Computed values

At the r2SCAN level, CrRu4Al3 (I4/mmm) shows a C11 of 410 GPa, a C12 of 157 GPa, a C13 of 162 GPa, a C33 of 397 GPa, a C44 of 121 GPa and a C66 of 128 GPa.

At the r2SCAN level, Sc₂FeC₂ (C2/m) shows a C11 of 244 GPa, a C12 of 59.1 GPa, a C13 of 55.9 GPa, a C22 of 306 GPa, a C23 of 54.8 GPa and a C33 of 223 GPa.

According to r2SCAN+rVV10, HgCdS2 (P-4m2) has a C11 of 88.0 GPa, a C12 of 42.5 GPa, a C13 of 57.3 GPa, a C33 of 71.7 GPa, a C44 of 21.7 GPa and a C66 of 7.7 GPa.

According to r2SCAN, SrPdAs₂ (Cmcm) has a C11 of 103 GPa, a C12 of 53.0 GPa, a C13 of 52.8 GPa, a C22 of 131 GPa, a C23 of 64.8 GPa and a C33 of 120 GPa.